Simulation summary

Compound & Space group & System & Method & Remark & Result \\
\hline
Cr$_{2}$MoO$_{9}$ & P-3m1, no. 164 & - & PET-OMat-S (machine-learned potential) & - & mean atomic volume 13.1 Å³/atom \\
W4GaAlC2 & P-6m2 & - & DFT (LDA) & - & theoretical bandgap energy 0.00 eV \\
KScTi2O6 & P4/mmm & - & DFT (r2SCAN) & - & theoretical minimum direct band gap 2.227 eV \\
Cd$_{4}$SnSe$_{5}$ & I4/mmm, no. 139 & - & PET-OMat-S (machine-learned potential) & without LO-TO splitting & maximum zone-center phonon frequency (no LO-TO splitting) 147 1/cm \\
kesterite-type Cu$_{2}$ZnSnS$_{4}$ & - & - & DFT (PBE) & - & lowest ω$_{opt}$(Γ) (< 0 if imaginary) 75.03 1/cm \\
Nb3Si3C5 & Cm & - & PET-OMat-S (machine-learned potential) & - & mean atomic volume 10.9 Å³/atom \\
Ta$_{3}$VSe$_{10}$ & Amm2, no. 38 & - & PBE+U & doubtful & electron band mass 1.41 m_0 \\
HfNI & - & isolated sheet, isotropic in-plane strain of -2% & HSEsol & - & theoretical bandgap energy 1.62 eV \\
Al$_{4}$HfZrC$_{5}$ & R3m, no. 160 & - & BLYP & - & mean density of states in a window of roughly ±0.4 eV centred on E$_{F}$ 0.150 states/eV per atom \\
ordered NbAs$_{0.25}$P$_{0.75}$ & Fdd2, no. 43 & - & DFT (PBEsol) & - & ΔE relative to the Pmm2 configuration 4.279 meV atom⁻¹ \\
Zn2SSe & P-4m2 & +1.5% biaxial strain in the (001) plane & DFT (r2SCAN) & - & unit cell dimension a 3.963 Å; cell parameter along the c axis 5.430 Å; density 4.708 g cm⁻³; mean nearest-neighbour distance 2.383 Å; distance from selenium to the closest atom in its first coordination shell 2.442 Å; maximum distance from Se to its first-shell neighbors 2.442 Å \\
ZrCl$_{4}$ & P2/c, no. 13 & pressure: 6 GPa & HSE06@PBE & - & theoretical minimum direct band gap 4.602 eV \\